crystal, system, theory, remark, "log10 of the probability of reaction per impinging gas molecule at 300 °C, provided the layer does not block it"
HCOOH(a) → HCO(a) + OH(a) on oxygen-precovered ruthenium (0001) at 9.8 O nm⁻², 1.02 nm² cell, harmonic transition-state theory on r²SCAN+rVV10//rev-vdW-DF2, "the same calculation in rev-vdW-DF2 missed its lab check on clean surfaces' barriers; the barrier may be too high, as the path starts above the reactants' lowest state; the layer rearranges into a higher form than its reference, and a lower one may exist; any barrier to entering the layer is left out", -2.1
SiH(CH3)3* dissociation to Si(CH3)3* + H* on CH3/Mo(110) with 7.1 CH3 species/nm², 1.12 nm² cell, harmonic transition-state theory on optB88-vdW//rev-vdW-DF2, "the same calculation in rev-vdW-DF2 missed its lab check on clean surfaces' barriers; any barrier to entering the layer is left out; may be too fast, as any rise to the separated fragments isn't counted", -6.3
the reaction HCHO* → HCO* + H* on Rh(111) precovered with 1.9 (EtCp) per nm², 1.57 nm² cell, harmonic transition-state theory on rev-vdW-DF2, this method missed its lab check on clean surfaces' barriers; any barrier to entering the layer is left out, 0.0
H2O* dissociation to OH* + H* on PF3/Ir(111) with 2.9 PF3 species/nm², 1.03 nm² cell, harmonic transition-state theory on RPBE//rev-vdW-DF2, any barrier to entering the layer is left out, -10.3